Computed values

Within PBEsol, Fe4Co3Pd (I4/mmm) is found to have a length of lattice vector a of 3.829 Å, a length of lattice vector c of 12.64 Å, a ρ of 9.082 g/cm³, an average nearest-neighbour interatomic distance of 2.442 Å and a shortest interatomic contact of 2.407 Å.

Within r2SCAN, Y2PdGa7 (C222) is found to have a length of lattice vector a of 5.900 Å, a lattice parameter b of 5.906 Å and a length of lattice vector c of 10.66 Å.

ScAu (Pm-3m) was studied in r2SCAN, where its length of lattice vector a equals 3.384 Å. In the lab, it shows a = 3.37 Å (CsCl type, 298 K).

Within r2SCAN, substitutional Sb on the Ta site (SbTa) in C40 tantalum disilicide (P6_422) (16.7% Sb) is found to have a length of lattice vector a of 4.834 Å, a length of lattice vector c of 6.782 Å, an average distance from the dopant site to its 10 nearest neighbors of 2.842 Å and an atomic volume change ΔΩ/Ω_0 of 5.456 %.

Substitutional Nb on the Ce site (NbCe) in ceria (CeO2) (Fm-3m) (1 in 8) was studied in PBEsol, where its length of lattice vector a equals 5.395 Å, its average distance from the dopant site to its 8 nearest neighbors equals 2.227 Å and its atomic volume change ΔΩ/Ω_0 equals -0.158 %.

L11 PdAg (R-3m) was studied in r2SCAN, where its length of lattice vector a equals 2.824 Å and its length of lattice vector c equals 13.85 Å.

Within r2SCAN, Sc4TiN4 (I4/m) is found to have a length of lattice vector a of 7.014 Å and a length of lattice vector c of 4.501 Å.

MoGaO4 (I41md) was studied in r2SCAN, where its length of lattice vector a equals 6.401 Å and its length of lattice vector c equals 6.214 Å.